PBEsol predicts that ordered PtCoGe0.5Si1.5 (Pm, monoclinic) (shear strain of +5.4% between the [001] and [010] directions) has a DOS within ~0.2 eV of E_F of 0.237 states/eV per atom, a strain energy of 14.10 meV atom⁻¹ and a shear stress of 6.194 GPa. r2SCAN predicts that Ni3 Rh5 (Cmmm, orthorhombic) has a DOS within ~0.2 eV of E_F of 1.112 states/eV per atom, a spin polarization near E_F of -29.32 % and a maximum site-projected spin moment of 0.953 μB. rVV10 gives NbS2 (R-3m) (+2.4% biaxial strain in the (0001) plane, other dimensions held) a DOS within ~0.2 eV of E_F of 0.740 states/eV per atom, an average band velocity magnitude at E_F of 3.759 10⁵ m/s, a strain energy of 12.37 meV atom⁻¹ and a mean in-plane normal stress in the tension-positive convention of 3.807 GPa. r2SCAN gives As1 O6 Ru2 Sc1 (C2/m, monoclinic) a DOS within ~0.2 eV of E_F of 0.606 states/eV per atom. MS1 gives VPbGe (P3112) a DOS within ~0.2 eV of E_F of 0.349 states/eV per atom, a spin polarization near E_F of -39.09 % and a maximum site-projected spin moment of 1.125 μB. LAK predicts that cubic perovskite SrNbO3 (biaxial ε_∥ = +1.6%, (111) plane) has a DOS within ~0.2 eV of E_F of 0.252 states/eV per atom. r2SCAN predicts that epsilon1-copper germanide (+2% biaxial (001) strain at constant perpendicular cell length) has a DOS within ~0.2 eV of E_F of 0.263 states/eV per atom, a strain energy of 8.297 meV atom⁻¹ and a mean in-plane normal stress in the tension-positive convention of 5.614 GPa. PBEsol predicts that Co1 Ta5 (P4/mmm, tetragonal) has a DOS within ~0.2 eV of E_F of 0.988 states/eV per atom, a G_H of 51.32 GPa, a VRH Young's modulus of 142.8 GPa, an elastic constant C11 of 273.7 GPa, an elastic constant C12 of 216.7 GPa and an elastic constant C13 of 175.5 GPa. r2SCAN+rVV10 predicts that Al3 Ni1 Pt1 Rh1 (P4mm, tetragonal) (+2.4% axial strain in the [110] direction) has a DOS within ~0.2 eV of E_F of 0.424 states/eV per atom, a strain energy of 3.865 meV atom⁻¹ and a uniaxial stress (tension positive) of 3.564 GPa. rev-vdW-DF2 predicts that PbSiP2 (P3m1) (-4.5% biaxial strain in the (0001) plane) has a DOS within ~0.2 eV of E_F of 0.301 states/eV per atom, an average band velocity magnitude at E_F of 3.479 10⁵ m/s, a strain energy of 43.33 meV atom⁻¹ and a mean in-plane normal stress in the tension-positive convention of -5.644 GPa. rVV10 predicts that Co2 Li1 Sc4 (R-3m, rhombohedral) has a DOS within ~0.2 eV of E_F of 0.900 states/eV per atom. HSE06 predicts that Mg3 Ni2 Y1 (P6/mmm, hexagonal) has a DOS within ~0.2 eV of E_F of 0.478 states/eV per atom. PBEsol gives Al5 Cu4 Mn1 (P4/mmm, tetragonal) (biaxial ε_∥ = -1.5%, (100) plane) (remark: doubtful) a DOS within ~0.2 eV of E_F of 0.350 states/eV per atom and a strain energy of 2.942 meV atom⁻¹. PBEsol predicts that Ga1 Nb6 Pd1 (Pm-3, cubic) has a DOS within ~0.2 eV of E_F of 1.497 states/eV per atom. PBEsol predicts that PdAu2Zn5 (I4/mmm) has a DOS within ~0.2 eV of E_F of 0.214 states/eV per atom. vdW-DF-C09 gives Sc5IrIn4 (P4/mmm) (+1% biaxial strain in the (001) plane) a DOS within ~0.2 eV of E_F of 0.772 states/eV per atom.